Calculated properties

| crystal | symmetry | functional | remark | E<sub>form</sub> [eV atom⁻¹] |
|---|---|---|---|---|
| Pb5SSeTe3 | R3m | DFT-LDA | - | -0.44 |
| Fr<sub>2</sub>AuCl<sub>5</sub> | P4/mmm | DFT (PBEsol) | - | -1.20 |
| CsLiCdF6 | P312 | PET-MAD-S 1.6 (machine-learned potential) | - | -2.12 |
| ZnInAsSe | R3m | HSE06 hybrid DFT | - | -0.57 |
| Ti5Co | P4/mmm | r2SCAN meta-GGA | - | -0.10 |
| In<sub>4</sub>AlP<sub>4</sub>As | Imm2 | DFT-LDA | doubtful: it includes the strain energy of another functional's geometry | -0.27 |
| HfAgIn | P63/mmc | DFT (PBEsol) | - | -0.13 |
| BaPdO<sub>3</sub> | P6<sub>3</sub>/mmc | WC | - | -1.71 |
| Ca<sub>4</sub>CdCuO<sub>6</sub> | C2/m | TPSS | doubtful: it includes the strain energy of another functional's geometry | -2.17 |
| SrPd<sub>2</sub>Al | P6<sub>3</sub>/mmc | SCAN | - | -0.86 |
| HfTiCN | I4<sub>1</sub>md | DFT (PBEsol) | - | -1.44 |
| Ga<sub>2</sub>Al<sub>2</sub>Te<sub>3</sub>Se<sub>3</sub> | Cm | rVV10 | - | -0.47 |
| KZrAsO<sub>5</sub> | C2/c | r2SCAN+D3(BJ)-ATM | doubtful: it includes the strain energy of another functional's geometry | -2.49 |
| Au<sub>2</sub>Ga<sub>2</sub>TeSe<sub>3</sub> | C2 | DFT (PBEsol) | - | -0.26 |
| VZrCrRu | P4mm | OFR2 | - | -0.16 |
| Pb<sub>2</sub>Sn<sub>2</sub>S<sub>3</sub>Te | Cm | DFT-LDA | doubtful: it includes the strain energy of another functional's geometry | -0.45 |